Ti3Cu2 (space group I4/mmm, No. 139) by PET-OMAD-S (machine-learned potential) => bulk modulus 122 GPa